Simulation summary

At the r²SCAN level, triclinic NiRh₆Ir₂ (space group P1̄, #2) shows a mean atoms-in-molecules (AIM) charge on Ni of 0.30 e, a mean atoms-in-molecules (AIM) charge on Rh of 0.01 e and a mean atoms-in-molecules (AIM) charge on Ir of -0.18 e. According to r2SCAN+rVV10, triclinic C₂₀H₂₀AsF₆O₄S₁₂ (space group P1̄, #2) has a mean atoms-in-molecules (AIM) charge on C of 0.05 e, a mean atoms-in-molecules (AIM) charge on H of 0.08 e, a mean atoms-in-molecules (AIM) charge on As of 3.26 e, a mean atoms-in-molecules (AIM) charge on O of -1.10 e, a mean atoms-in-molecules (AIM) charge on S of 0.23 e and a mean atoms-in-molecules (AIM) charge on F of -0.70 e.